Calculated properties

Within PBE, orthorhombic Al7PtTi4 (Pmmm) is found to have a ΔHf of -0.53 eV atom⁻¹.